{"formula": "In2Se", "sg": "P-3m1", "xc": "HSE", "remark": "doubtful: it includes the strain energy of another functional's geometry", "relative total energy (Pnnm phase taken as zero) [meV per atom]": -44.05}
{"formula": "CN", "sg": "P-6m2, no. 187", "xc": "vdW-DF-cx", "remark": "doubtful: it includes the strain energy of another functional's geometry", "relative total energy (Pnnm phase taken as zero) [meV per atom]": 2749}